Calculations on Sc₂CuGe₂ [C2/m] with vdW-DF3-opt1 (remark: doubtful: it includes the strain energy of another functional's geometry) yield a formation energy per atom of -0.74 eV/atom.
With r2SCAN+rVV10, we obtain for LiCrSe₂ [R3̄m] a formation energy per atom of -1.10 eV/atom.
Calculations on Al₅In₃Sb₄As₄ [Cm] with SevenNet-l3i5+D3(BJ) (machine-learned potential) yield a formation energy per atom of -0.01 eV/atom.
Calculations on ThFe₂Ge₂ [I4/mmm] with PBEsol yield a formation energy per atom of -0.56 eV/atom.
Calculations on Cd₃ZnS₃Se [Cm] with r2SCAN+D3(BJ) (remark: doubtful: it includes the strain energy of another functional's geometry) yield a formation energy per atom of -0.83 eV/atom.
With BEEF-vdW, we obtain for IrAu₈ [I4/mmm] (remark: doubtful: it includes the strain energy of another functional's geometry) a formation energy per atom of 0.18 eV/atom.
With r2SCAN+rVV10, we obtain for Sb₂SSeTe [C2/m] (remark: doubtful: it includes the strain energy of another functional's geometry) a formation energy per atom of -0.25 eV/atom.
With HSE06, we obtain for Nb₄SnAuC₂ [C2/m] a formation energy per atom of -0.60 eV/atom.
With rVV10, we obtain for PdNb2Te4Se2 [Cm] a formation energy per atom of -0.44 eV/atom.
With HSE06, we obtain for MgPdGa [I4mm] (remark: doubtful: it includes the strain energy of another functional's geometry) a formation energy per atom of -0.68 eV/atom.
Calculations on MgZnIn₄O₈ [R3m] with SCAN+rVV10 (remark: doubtful: it includes the strain energy of another functional's geometry) yield a formation energy per atom of -2.01 eV/atom.
Calculations on ScTi₄Ir₅ [P4/mmm] with rMS-RPBEl (remark: doubtful: it includes the strain energy of another functional's geometry) yield a formation energy per atom of -0.89 eV/atom.
Calculations on HfTi₅Nb₂N₈ [I4/mmm] with r²SCAN yield a formation energy per atom of -1.72 eV/atom.
With GAM, we obtain for Pb₆Se₅Te [C2/m] (remark: doubtful: it includes the strain energy of another functional's geometry) a formation energy per atom of -0.38 eV/atom.
With r2SCAN+SOC, we obtain for W2B3 [Imm2] (remark: doubtful: it includes the strain energy of another functional's geometry) a formation energy per atom of -0.28 eV/atom.
With PBEsol, we obtain for CaY₄Rh₅ [P4/mmm] a formation energy per atom of -0.71 eV/atom.
With PBEsol, we obtain for PbCaZnS₃ [Cmcm] a formation energy per atom of -1.11 eV/atom.
Calculations on YZr₃ [P6₃/mmc] with PBEsol yield a formation energy per atom of 0.06 eV/atom.
With PET-MAD-S 1.6 (machine-learned potential), we obtain for In₂GaAl₂As₅ [C2/m] a formation energy per atom of -0.15 eV/atom.
With MS-PBEl, we obtain for MnZnCr₃AlSe₈ [R3m] (remark: doubtful: it includes the strain energy of another functional's geometry) a formation energy per atom of -0.73 eV/atom.
With PBEsol, we obtain for ZnHg₂SSe₂ [Cmc2₁] a formation energy per atom of -0.36 eV/atom.
With PBEsol, we obtain for MgLu₂Ge₂ [P4/mbm] a formation energy per atom of -0.76 eV/atom.
Calculations on an isolated sheet of GeTiTe₃ [R3̄] (1 layer) with r2SCAN+D3(BJ) (remark: doubtful) yield a formation energy per atom of -0.37 eV/atom.
Calculations on Zr2ZnN [R-3m] with vdW-DF-cx (remark: doubtful: it includes the strain energy of another functional's geometry) yield a formation energy per atom of -1.20 eV/atom.